iridium(IV) oxide (space group P4₂/mnm), bismuth diffusion via vacancies, replacing iridium, with an iridium-site vacancy as its partner by r2SCAN → net atomic charge of Bi from Bader analysis, lowest-energy state 2.39 e, magnetic moment of the bismuth atom in the minimum-energy configuration 0 Bohr magnetons, ground-state relaxation volume 4.2 Å3, shortest Bi-O distance in the lowest-energy state 2.08 Å
Ni₂Al₃ (space group P3̄m1), bismuth incorporated on the nickel sublattice by r2SCAN → net Bader charge of bismuth -1.30 e, atomic magnetic moment of bismuth 0 Bohr magnetons, defect relaxation volume 22.0 Å3, minimum Bi-Al distance 2.59 Å, minimum Bi-Ni distance 2.76 Å
molybdenum hemicarbide (space group Pbcn), bismuth incorporated on the molybdenum sublattice by r2SCAN → net Bader charge of bismuth 0.47 e, atomic magnetic moment of bismuth 0 Bohr magnetons, defect relaxation volume 9.6 Å3, minimum Bi-C distance 2.35 Å, minimum Bi-Mo distance 2.84 Å
NiAl (space group Pm-3m), Bi migration by the vacancy mechanism, starting from Bi on Ni's site and a vacancy of Ni, whose lowest pair has Bi moved to Al's site by r2SCAN → net atomic charge of Bi from Bader analysis, lowest-energy state -0.39 e, magnetic moment of the bismuth atom in the minimum-energy configuration 0 Bohr magnetons, ground-state relaxation volume 15.7 Å3, shortest Bi-Ni distance in the lowest-energy state 2.55 Å, shortest Bi-Al distance in the lowest-energy state 2.81 Å